DFT results

According to r2SCAN+rVV10, a short-circuited HfN(110)/Hf<sub>0.5</sub>Zr<sub>0.5</sub>O<sub>2</sub>(001)/HfN(110) capacitor with a ferroelectric Pca2_1 film (8 cation planes thick, ordered alloy, rock-salt HfN strained to the film, abrupt single-domain model, polarization relative to cubic fluorite, planes numbered from the interface the polarization points away from) (remark: not checked against measurements; the electrode is strained by up to 5.1%) has a mean cation Bader charge in cation plane 7 of 2.61 e and a mean cation Bader charge in cation plane 8 of 2.26 e. At the optB88-vdW//rev-vdW-DF2 level, H transfer to the surface (SiH<sub>2</sub>I<sub>2</sub>* → SiHI<sub>2</sub>* + H*) on the Si-terminated (112) slab of tetragonal MoSi<sub>2</sub> with a preadsorbed F layer of 14.5 atoms nm⁻² (cell cross-section 1.24 nm^2) (remark: the same calculation in rev-vdW-DF2 missed its lab check on clean surfaces' barriers; the layer has a lower arrangement that the search missed; the surface itself rearranges; the layer rearranges into a higher form than its reference, and a lower one may exist; may include a further rebuilding of the surface; the clean surface was searched harder than the layer; it binds differently on the clean surface) shows an energy of the transition state less that on the clean surface, both relative to the gas of 1.19 eV.